Simulation summary

Crystal  Case  Method  Remark  Result
amorphous Si$_3$N$_4$ slab bearing 4.3 NH$_2$ and 4.3 NH per square nanometer of surface  etch step (*N)2(*NH)SiF + HF(g) → (*N)(*NH)SiF2 + *NH (HF breaking the Si-N back bond (to *N)), at the Si that starts bonded to F at 1.61, N at 1.70, N at 1.78 and N at 1.82 Å, whose 1.78 Å bond breaks, 1.16 nm² cell  HSE06-D3(BJ)//r²SCAN+rVV10  one patch of a glass that a learned potential made; one site of one small amorphous model; the surface is metastable, as it has a lower form  computed gap between the highest occupied and lowest unoccupied levels of the thin slab before reaction, including surface states 4.58 eV; energy of the highest occupied state of the initial slab, referenced to vacuum -5.38 eV; energy of the lowest unoccupied state of the initial slab, referenced to vacuum -0.80 eV
(0001)-oriented SiO$_2$ in the α-quartz phase with an uncovered, siloxane-bridged surface  reaction SiH(NMe2)3 → SiH(NMe2)2* + NMe2* (dissociative adsorption), 1.44 nm² cell  HSE06-D3(BJ)//r²SCAN+rVV10  another bond may react more easily; may be largely strain; one edge is a state of the slab's back  computed gap between the highest occupied and lowest unoccupied levels of the thin slab bearing the adsorbed products (surface states included) 4.43 eV
Cl-terminated Si$_{0.5}$Ge$_{0.5}$(100)-(2×1) with one Cl per dimer atom  etch step (*Ge)2(*SiCl)GeCl + Cl(g) → (*Ge)(*SiCl)GeCl2 + *Ge• (Cl• breaking the Ge-Ge back bond), at a site with one Ge that starts bonded to Cl at 2.16, Ge at 2.44, Ge at 2.45 and Si at 2.47 Å, whose 2.44 Å bond breaks, 1.22 nm² cell  HSE06-D3(BJ)//r²SCAN+rVV10  its k-points omit Γ, so the gap may be too wide; one random arrangement of the alloy  computed gap between the highest occupied and lowest unoccupied levels of the thin slab before reaction, including surface states 1.89 eV; energy of the highest occupied state of the initial slab, referenced to vacuum -6.59 eV; energy of the lowest unoccupied state of the initial slab, referenced to vacuum -4.70 eV; computed gap between the highest occupied and lowest unoccupied levels of the thin slab with adsorbed products, including surface states 0.81 eV
H-terminated Si(110) (one H per surface Si atom)  etch step (*Si)SiF3 + HCl(g) → *SiH + SiClF3(g) (HCl breaking the last Si-Si back bond; once the site has reacted with 2 HF), 1.25 nm² cell  HSE06-D3(BJ)//r²SCAN+rVV10  its k-points omit Γ, so the gap may be too wide; may include the relief of strain in an etched pit  computed E$_g$ (thin slab with surface states, after the step, any gaseous product desorbed) 2.55 eV; vacuum-aligned highest occupied level of the product slab, free of gaseous products -5.59 eV; lowest unoccupied eigenvalue of the reacted slab, referenced to the vacuum level, with no gas-phase products present -3.03 eV
H-terminated Ge(111) (one H per surface Ge atom)  etch step (*Ge)GeF3 + HCl(g) → *GeH + GeClF3(g) (HCl breaking the last Ge-Ge back bond; once the site has reacted with 2 HF), 1.25 nm² cell  HSE06-D3(BJ)//r²SCAN+rVV10  its k-points omit Γ, so the gap may be too wide; may include the relief of strain in an etched pit  computed E$_g$ (thin slab with surface states, after the step, any gaseous product desorbed) 1.90 eV; vacuum-aligned highest occupied level of the product slab, free of gaseous products -4.89 eV; lowest unoccupied eigenvalue of the reacted slab, referenced to the vacuum level, with no gas-phase products present -3.00 eV